Computed values

According to RPBE//rev-vdW-DF2, the SiF adlayer on the Si-terminated ZrSi2(021) surface (c < a < b) (supercell area of 0.92 nm²) (remark: not checked against measurements) has a coverage-dependent average formation energy per adsorbate, θ = 1.1 nm⁻², relative to HF, SiH4 and H2 in the gas phase of -1.58 eV, a coverage-dependent average formation energy per adsorbate, θ = 4.4 nm⁻², relative to HF, SiH4 and H2 in the gas phase of -1.10 eV, a coverage-dependent average formation energy per adsorbate, θ = 6.6 nm⁻², relative to HF, SiH4 and H2 in the gas phase of -0.98 eV, a coverage-dependent average formation energy per adsorbate, θ = 8.7 nm⁻², relative to HF, SiH4 and H2 in the gas phase of -0.89 eV, a coverage-dependent average formation energy per adsorbate, θ = 10.9 nm⁻², relative to HF, SiH4 and H2 in the gas phase of -0.79 eV and a coverage-dependent average formation energy per adsorbate, θ = 14.2 nm⁻², relative to HF, SiH4 and H2 in the gas phase of -0.46 eV. According to optB88-vdW//rev-vdW-DF2, CH3O overlayer on θ-CuAl2(001) with Al termination (supercell area of 1.46 nm²) (remark: not checked against measurements; lies above a mixture of thinner and denser layers in rev-vdW-DF2) has a coverage-dependent average formation energy per adsorbate, θ = 4.1 nm⁻², relative to CH4, H2O and H2 in the gas phase of -0.49 eV and a coverage-dependent average formation energy per adsorbate, θ = 6.8 nm⁻², relative to CH4, H2O and H2 in the gas phase of -0.52 eV. At the optB88-vdW//rev-vdW-DF2 level, the CN-covered Si-terminated (10-11) surface of hexagonal MoSi2 (supercell area of 1.07 nm²) (remark: not checked against measurements; the surface itself rearranges; at best metastable in rev-vdW-DF2; may be far too high, as forms that rebuild the surface were set aside) shows a coverage-dependent average formation energy per adsorbate, θ = 13.1 nm⁻², relative to CH4, NH3 and H2 in the gas phase of 2.49 eV and a coverage-dependent average formation energy per adsorbate, θ = 15.0 nm⁻², relative to CH4, NH3 and H2 in the gas phase of 2.90 eV. According to RPBE//rev-vdW-DF2, CHC(ads) on RuAl(110), mixed Al–Ru termination (supercell area of 1.01 nm²) (remark: not checked against measurements) has an average formation energy per adsorbate at a coverage of 6.9 nm⁻², relative to gas-phase CH4 and H2 of 3.32 eV and an average formation energy per adsorbate at a coverage of 7.9 nm⁻², relative to gas-phase CH4 and H2 of 3.52 eV. According to r2SCAN+rVV10//rev-vdW-DF2, an adlayer of atomic B on Ru(10-11) (0.93 nm² cell) (remark: lies above a mixture of thinner and denser layers in rev-vdW-DF2) has an average formation energy per adsorbate at a coverage of 9.7 nm⁻², relative to gas-phase BH3 and H2 of -1.78 eV. At the RPBE//rev-vdW-DF2 level, an adlayer of OH on Si-terminated CoSi2(111) (1.12 nm² cell) (remark: not checked against measurements; lies above a mixture of thinner and denser layers in rev-vdW-DF2) shows an average formation energy per adsorbate at a coverage of 3.6 nm⁻², relative to gas-phase H2O and H2 of -0.53 eV. According to r2SCAN+rVV10//rev-vdW-DF2, the CHC(ads) layer on TaN(10-11) (ε phase, N-term.) (supercell area of 1.12 nm²) (remark: not checked against measurements) has an average formation energy per adsorbate at a coverage of 0.9 nm⁻², relative to gas-phase CH4 and H2 of 2.04 eV, an average formation energy per adsorbate at a coverage of 2.7 nm⁻², relative to gas-phase CH4 and H2 of 2.17 eV, an average formation energy per adsorbate at a coverage of 3.6 nm⁻², relative to gas-phase CH4 and H2 of 2.14 eV, an average formation energy per adsorbate at a coverage of 4.5 nm⁻², relative to gas-phase CH4 and H2 of 2.60 eV, an average formation energy per adsorbate at a coverage of 5.4 nm⁻², relative to gas-phase CH4 and H2 of 2.91 eV and an average formation energy per adsorbate at a coverage of 6.3 nm⁻², relative to gas-phase CH4 and H2 of 3.18 eV. According to optB88-vdW//rev-vdW-DF2, atomic silicon overlayer on the rhodium (111) surface (supercell area of 1.01 nm²) has an average formation energy per adsorbate at a coverage of 13.9 nm⁻², relative to gas-phase SiH4 and H2 of -0.91 eV and an average formation energy per adsorbate at a coverage of 15.9 nm⁻², relative to gas-phase SiH4 and H2 of -0.74 eV. At the rev-vdW-DF2 level, Mo adlayer on the Si-terminated Mo3Si(110) surface (supercell area of 1.35 nm²) (remark: not checked against measurements; lies above a mixture of thinner and denser layers in rev-vdW-DF2) shows an average formation energy per adsorbate at a coverage of 14.8 nm⁻², relative to bulk Mo of 0.47 eV. At the optB88-vdW//rev-vdW-DF2 level, atomic nitrogen overlayer on the copper (111) surface (supercell area of 0.9 nm²) (remark: the surface itself rearranges; at best metastable in rev-vdW-DF2; may be far too high, as forms that rebuild the surface were set aside) shows an average formation energy per adsorbate at a coverage of 8.9 nm⁻², relative to gas-phase N2 of 1.19 eV and an average formation energy per adsorbate at a coverage of 11.1 nm⁻², relative to gas-phase N2 of 1.46 eV. At the RPBE//rev-vdW-DF2 level, Si-terminated C49-TiSi2(021) (lattice parameters a < c < b) covered with atomic nitrogen (supercell area of 1.36 nm²) (remark: not checked against measurements; the surface itself rearranges; at best metastable in rev-vdW-DF2; may be far too high, as forms that rebuild the surface were set aside) shows an average formation energy per adsorbate at a coverage of 16.2 nm⁻², relative to gas-phase N2 of -0.42 eV. According to optB88-vdW//rev-vdW-DF2, an adlayer of CH3O on Mo(110) (1.12 nm² cell) has a coverage-dependent average formation energy per adsorbate, θ = 0.9 nm⁻², relative to CH4, H2O and H2 in the gas phase of -0.63 eV, a coverage-dependent average formation energy per adsorbate, θ = 3.6 nm⁻², relative to CH4, H2O and H2 in the gas phase of -0.63 eV, a coverage-dependent average formation energy per adsorbate, θ = 5.3 nm⁻², relative to CH4, H2O and H2 in the gas phase of -0.55 eV, a coverage-dependent average formation energy per adsorbate, θ = 7.1 nm⁻², relative to CH4, H2O and H2 in the gas phase of -0.40 eV, a coverage-dependent average formation energy per adsorbate, θ = 8.9 nm⁻², relative to CH4, H2O and H2 in the gas phase of -0.25 eV and a coverage-dependent average formation energy per adsorbate, θ = 10.7 nm⁻², relative to CH4, H2O and H2 in the gas phase of 0.00 eV. According to r2SCAN+rVV10//rev-vdW-DF2, I/NiSi(010) (atomic adlayer, Ni/Si-terminated surface, b < a < c) (supercell area of 1.16 nm²) (remark: not checked against measurements) has an average formation energy per adsorbate at a coverage of 0.9 nm⁻², relative to gas-phase I2 of -1.77 eV, an average formation energy per adsorbate at a coverage of 1.7 nm⁻², relative to gas-phase I2 of -1.74 eV, an average formation energy per adsorbate at a coverage of 2.6 nm⁻², relative to gas-phase I2 of -1.77 eV, an average formation energy per adsorbate at a coverage of 3.5 nm⁻², relative to gas-phase I2 of -1.76 eV, an average formation energy per adsorbate at a coverage of 4.3 nm⁻², relative to gas-phase I2 of -1.76 eV and an average formation energy per adsorbate at a coverage of 5.2 nm⁻², relative to gas-phase I2 of -1.72 eV. At the RPBE//rev-vdW-DF2 level, an adlayer of atomic F on Si/Ti-terminated Ti5Si3(0001) (1.44 nm² cell) (remark: not checked against measurements; lies above a mixture of thinner and denser layers in rev-vdW-DF2; its magnetic state may differ from rev-vdW-DF2's; the program warned about an electronic state) shows an average formation energy per adsorbate at a coverage of 10.4 nm⁻², relative to gas-phase F2 of -3.74 eV. At the RPBE//rev-vdW-DF2 level, an adlayer of Cp on Ni-terminated δ-Ni2Si(100) (axes b < a < c) (supercell area of 1.57 nm²) (remark: not checked against measurements) shows an average formation energy per adsorbate at a coverage of 0.6 nm⁻², relative to gas-phase CH4 and H2 of 6.12 eV, an average formation energy per adsorbate at a coverage of 1.3 nm⁻², relative to gas-phase CH4 and H2 of 6.12 eV, an average formation energy per adsorbate at a coverage of 1.9 nm⁻², relative to gas-phase CH4 and H2 of 6.14 eV, an average formation energy per adsorbate at a coverage of 2.5 nm⁻², relative to gas-phase CH4 and H2 of 6.48 eV, an average formation energy per adsorbate at a coverage of 3.2 nm⁻², relative to gas-phase CH4 and H2 of 6.75 eV and an average formation energy per adsorbate at a coverage of 3.8 nm⁻², relative to gas-phase CH4 and H2 of 7.05 eV. According to RPBE//rev-vdW-DF2, PtSi(011) (Si termination, axes b < a < c) with a CH2CHCH2 adlayer (supercell area of 1.58 nm²) (remark: not checked against measurements; the surface itself rearranges) has an average formation energy per adsorbate at a coverage of 7.6 nm⁻², relative to gas-phase CH4 and H2 of 4.07 eV. According to RPBE//rev-vdW-DF2, a layer of adsorbed C5H5 on a W(110) slab (supercell area of 1.78 nm²) (remark: not checked against measurements) has an average formation energy per adsorbate at a coverage of 0.6 nm⁻², relative to gas-phase CH4 and H2 of 5.31 eV, an average formation energy per adsorbate at a coverage of 1.1 nm⁻², relative to gas-phase CH4 and H2 of 5.37 eV, an average formation energy per adsorbate at a coverage of 1.7 nm⁻², relative to gas-phase CH4 and H2 of 5.41 eV, an average formation energy per adsorbate at a coverage of 2.2 nm⁻², relative to gas-phase CH4 and H2 of 5.46 eV, an average formation energy per adsorbate at a coverage of 2.8 nm⁻², relative to gas-phase CH4 and H2 of 5.55 eV and an average formation energy per adsorbate at a coverage of 3.4 nm⁻², relative to gas-phase CH4 and H2 of 5.84 eV. According to RPBE//rev-vdW-DF2, an adlayer of atomic W on Si-terminated tetragonal WSi2(112) (1.24 nm² cell) (remark: not checked against measurements; at best metastable in rev-vdW-DF2) has an average formation energy per adsorbate at a coverage of 18.5 nm⁻², relative to bulk W of 0.84 eV. According to r2SCAN+rVV10//rev-vdW-DF2, an atomic Pt adlayer on platinum (111) (supercell area of 1.29 nm²) (remark: not checked against measurements; at best metastable in rev-vdW-DF2; lies above a mixture of thinner and denser layers in rev-vdW-DF2) has an average formation energy per adsorbate at a coverage of 15.5 nm⁻², relative to bulk Pt of 0.05 eV. According to RPBE//rev-vdW-DF2, a layer of I adatoms on Si-terminated RhSi (011) (MnP-type, axes b < a < c) (supercell area of 1.58 nm²) (remark: not checked against measurements) has an average formation energy per adsorbate at a coverage of 10.1 nm⁻², relative to gas-phase I2 of -0.35 eV. At the rev-vdW-DF2 level, N(CH3)2(ads) on NiAl(110), mixed Al–Ni termination (supercell area of 0.94 nm²) (remark: not checked against measurements; the surface itself rearranges; at best metastable in rev-vdW-DF2) shows a coverage-dependent average formation energy per adsorbate, θ = 6.4 nm⁻², relative to CH4, NH3 and H2 in the gas phase of 2.19 eV. According to rev-vdW-DF2, an adlayer of CN on Mo/N-terminated β-Mo2N(001) (1.08 nm² cell) (remark: not checked against measurements) has a coverage-dependent average formation energy per adsorbate, θ = 0.9 nm⁻², relative to CH4, NH3 and H2 in the gas phase of 1.07 eV, a coverage-dependent average formation energy per adsorbate, θ = 1.9 nm⁻², relative to CH4, NH3 and H2 in the gas phase of 1.13 eV, a coverage-dependent average formation energy per adsorbate, θ = 3.7 nm⁻², relative to CH4, NH3 and H2 in the gas phase of 1.21 eV, a coverage-dependent average formation energy per adsorbate, θ = 5.6 nm⁻², relative to CH4, NH3 and H2 in the gas phase of 1.46 eV, a coverage-dependent average formation energy per adsorbate, θ = 7.4 nm⁻², relative to CH4, NH3 and H2 in the gas phase of 1.82 eV and a coverage-dependent average formation energy per adsorbate, θ = 8.3 nm⁻², relative to CH4, NH3 and H2 in the gas phase of 1.99 eV. At the optB88-vdW//rev-vdW-DF2 level, Cl adlayer on the Si-terminated NiSi2(111) surface (supercell area of 1.15 nm²) (remark: not checked against measurements) shows an average formation energy per adsorbate at a coverage of 0.9 nm⁻², relative to gas-phase Cl2 of -2.20 eV, an average formation energy per adsorbate at a coverage of 3.5 nm⁻², relative to gas-phase Cl2 of -2.16 eV, an average formation energy per adsorbate at a coverage of 5.2 nm⁻², relative to gas-phase Cl2 of -2.10 eV and an average formation energy per adsorbate at a coverage of 7.8 nm⁻², relative to gas-phase Cl2 of -2.06 eV. At the rev-vdW-DF2 level, Ti adlayer on the Al-terminated Al3Ti(110) surface (supercell area of 1.4 nm²) (remark: not checked against measurements; the surface itself rearranges; the program warned about an electronic state) shows an average formation energy per adsorbate at a coverage of 17.1 nm⁻², relative to bulk Ti of 0.26 eV and an average formation energy per adsorbate at a coverage of 17.9 nm⁻², relative to bulk Ti of 0.26 eV. At the rev-vdW-DF2 level, a layer of adsorbed C5H5 on an Ir(211) slab (supercell area of 1.82 nm²) (remark: not checked against measurements; a forced packing, past saturation) shows an average formation energy per adsorbate at a coverage of 4.4 nm⁻², relative to gas-phase CH4 and H2 of 4.65 eV and an average formation energy per adsorbate at a coverage of 4.9 nm⁻², relative to gas-phase CH4 and H2 of 5.05 eV.